Simulation summary

crystal, symmetry, system, functional, remark, top zone-centre optical mode [cm⁻¹]
LuScO3, P3m1, +1.6% biaxial strain in the (0001) plane, GGA-PBEsol, without LO-TO splitting, 548